Simulation summary

crystal	symmetry	method	remark	energy of mixing from BaTeSe2 and BaTeS2 in the P4mm structure [meV/atom]
BaTeSeS	Pmm2	LDA	doubtful: it includes the strain energy of another functional's geometry	13.51